With r2SCAN meta-GGA, we obtain for tetragonal zinc tetraphosphide (P41212, tetragonal) a cohesive energy of 3.15 eV atom⁻¹ and a D_calc of 3.43 g/cm³.